{"compound": "ordered In₀.₇₅Al₀.₂₅As", "space_group": "No. 215", "system": "point defect Pt_In", "method": "the study of a defect (r²SCAN+rVV10, along one configuration coordinate)", "defect luminescence FWHM at room temperature [eV]": 0.24, "HR factor of the defect": 10.3}
{"compound": "monoclinic Ca₂Nb₂O₇", "system": "point defect C_O", "method": "the study of a defect (r²SCAN, along one configuration coordinate)", "defect luminescence FWHM at room temperature [eV]": 0.79, "HR factor of the defect": 12.7}
{"compound": "Mg₂HgSe₃", "space_group": "No. 9", "system": "point defect Cu_Hg", "method": "the study of a defect (r²SCAN+rVV10, along one configuration coordinate)", "defect luminescence FWHM at room temperature [eV]": 0.28, "HR factor of the defect": 9.1}
{"compound": "tetragonal CdP₂", "system": "point defect Cu_Cd", "method": "the study of a defect (r²SCAN, along one configuration coordinate)", "defect luminescence FWHM at room temperature [eV]": 0.13}
{"compound": "La₂O₂(O₂)", "space_group": "No. 12", "system": "point defect N_O", "method": "the study of a defect (r²SCAN, along one configuration coordinate)", "defect luminescence FWHM at room temperature [eV]": 0.69, "HR factor of the defect": 15.3}
{"compound": "Cu6Zn3Sn3Se4S8", "space_group": "Cm", "system": "Ti on Cu's site", "method": "the study of a defect (r²SCAN, along one configuration coordinate)", "defect luminescence FWHM at room temperature [eV]": 0.23, "HR factor of the defect": 6.0}
{"compound": "anticotunnite Li₂O", "system": "point defect C_O", "method": "the study of a defect (r²SCAN, along one configuration coordinate)", "defect luminescence FWHM at room temperature [eV]": 0.73, "HR factor of the defect": 15.5}
{"compound": "Al₁₇O₂₁N₃", "space_group": "No. 1", "system": "point defect Zn_Al", "method": "the study of a defect (r²SCAN, along one configuration coordinate)", "defect luminescence FWHM at room temperature [eV]": 0.81, "HR factor of the defect": 17.7}
{"compound": "Zn₂SiO₄", "space_group": "No. 148", "system": "point defect Ag_Zn", "method": "the study of a defect (r²SCAN, along one configuration coordinate)", "defect luminescence FWHM at room temperature [eV]": 0.68, "HR factor of the defect": 18.6}
{"compound": "Ge4Se9", "space_group": "Pca21", "system": "Ta on Se's site", "method": "the study of a defect (r²SCAN+rVV10, along one configuration coordinate)", "defect luminescence FWHM at room temperature [eV]": 0.47, "HR factor of the defect": 76.5}
{"compound": "InP", "system": "point defect Cr_In", "method": "the study of a defect (r²SCAN+rVV10, along one configuration coordinate)", "defect luminescence FWHM at room temperature [eV]": 0.28, "HR factor of the defect": 8.4}
{"compound": "MgP₂", "space_group": "No. 33", "system": "vanadium-for-phosphorus substitution", "method": "the study of a defect (r²SCAN, along one configuration coordinate)", "defect luminescence FWHM at room temperature [eV]": 0.32, "HR factor of the defect": 17.6}
{"compound": "SiO₂", "space_group": "No. 72", "system": "point defect N_O", "method": "the study of a defect (r²SCAN, along one configuration coordinate)", "defect luminescence FWHM at room temperature [eV]": 0.89, "HR factor of the defect": 13.5}
{"compound": "β-GeS₂", "system": "point defect Sb_Ge", "method": "the study of a defect (r²SCAN+rVV10, along one configuration coordinate)", "defect luminescence FWHM at room temperature [eV]": 0.48, "HR factor of the defect": 18.3}
{"compound": "ZnIn₂SnP₄", "space_group": "No. 121", "system": "point defect Cd_Sn", "method": "the study of a defect (r²SCAN, along one configuration coordinate)", "defect luminescence FWHM at room temperature [eV]": 0.18}
{"compound": "ordered In₀.₅Al₀.₅P", "space_group": "No. 115", "system": "point defect Au_In", "method": "the study of a defect (r²SCAN, along one configuration coordinate)", "defect luminescence FWHM at room temperature [eV]": 0.21, "HR factor of the defect": 3.8}
{"compound": "ordered Mg₀.₇₅Hg₀.₂₅Te", "space_group": "No. 215", "system": "point defect P_Te", "method": "the study of a defect (r²SCAN+rVV10, along one configuration coordinate)", "defect luminescence FWHM at room temperature [eV]": 0.32, "HR factor of the defect": 11.1}
{"compound": "chalcopyrite AgInS₂", "space_group": "No. 122", "system": "vanadium-for-silver substitution", "method": "the study of a defect (r²SCAN, along one configuration coordinate)", "defect luminescence FWHM at room temperature [eV]": 0.32, "HR factor of the defect": 12.5}
{"compound": "Be₂SnSiAs₄", "space_group": "No. 82", "system": "vanadium-for-silicon substitution", "method": "the study of a defect (r²SCAN, along one configuration coordinate)", "defect luminescence FWHM at room temperature [eV]": 0.21, "HR factor of the defect": 2.9}
{"compound": "h-BN", "space_group": "No. 194", "system": "point defect C_N", "method": "the study of a defect (r²SCAN+rVV10, along one configuration coordinate)", "defect luminescence FWHM at room temperature [eV]": 0.56, "HR factor of the defect": 2.1}
{"compound": "Ag2CdSiTeS3", "space_group": "Cm", "system": "Co on Si's site", "method": "the study of a defect (r²SCAN, along one configuration coordinate)", "defect luminescence FWHM at room temperature [eV]": 0.19}
{"compound": "tetragonal YOF", "system": "point defect C_O", "method": "the study of a defect (r²SCAN, along one configuration coordinate)", "defect luminescence FWHM at room temperature [eV]": 0.78, "HR factor of the defect": 18.5}
{"compound": "Ga₇Te₁₀", "space_group": "No. 155", "system": "point defect Sb_Te", "method": "the study of a defect (r²SCAN+rVV10, along one configuration coordinate)", "defect luminescence FWHM at room temperature [eV]": 0.24, "HR factor of the defect": 12.1}
{"compound": "YAl7N8", "space_group": "Cm", "system": "Mn on Al's site", "method": "the study of a defect (r²SCAN, along one configuration coordinate)", "defect luminescence FWHM at room temperature [eV]": 0.55, "HR factor of the defect": 10.2}
{"compound": "M'-YTaO₄", "space_group": "No. 13", "system": "point defect Ga_Ta", "method": "the study of a defect (r²SCAN, along one configuration coordinate)", "defect luminescence FWHM at room temperature [eV]": 0.67, "HR factor of the defect": 26.2}
{"compound": "ordered W₀.₇₅Mo₀.₂₅Se₂", "space_group": "No. 187", "system": "vanadium-for-tungsten substitution", "method": "the study of a defect (r²SCAN+rVV10, along one configuration coordinate)", "defect luminescence FWHM at room temperature [eV]": 0.05}
{"compound": "ordered GaAl₂O₅", "space_group": "No. 58", "system": "point defect N_O", "method": "the study of a defect (r²SCAN, along one configuration coordinate)", "defect luminescence FWHM at room temperature [eV]": 0.83, "HR factor of the defect": 16.3}
{"compound": "GeNb₂O₆", "space_group": "No. 15", "system": "point defect Na_Ge", "method": "the study of a defect (r²SCAN, along one configuration coordinate)", "defect luminescence FWHM at room temperature [eV]": 0.60, "HR factor of the defect": 13.3}
{"compound": "Cu₂GeO₃", "space_group": "No. 9", "system": "point defect Cr_Ge", "method": "the study of a defect (r²SCAN, along one configuration coordinate)", "defect luminescence FWHM at room temperature [eV]": 0.28, "HR factor of the defect": 3.8}
{"compound": "zincblende AlP", "space_group": "No. 216", "system": "point defect Pd_Al", "method": "the study of a defect (r²SCAN, along one configuration coordinate)", "defect luminescence FWHM at room temperature [eV]": 0.23, "HR factor of the defect": 3.6}
{"compound": "Ag₂CdSnSe₂S₂", "space_group": "No. 5", "system": "point defect Sb_Sn", "method": "the study of a defect (r²SCAN+rVV10, along one configuration coordinate)", "defect luminescence FWHM at room temperature [eV]": 0.31, "HR factor of the defect": 11.9}
{"compound": "β-Si₃N₄", "system": "point defect Si_N", "method": "the study of a defect (r²SCAN, along one configuration coordinate)", "defect luminescence FWHM at room temperature [eV]": 0.61, "HR factor of the defect": 8.5}